First-principles data

Formula	Symmetry	Method	Density of states within about 0.4 eV of the Fermi level [states/eV per atom]
ScNbC2	R-3m	WC	0.175
W5Ge4Si6	P1	PBEsol	0.180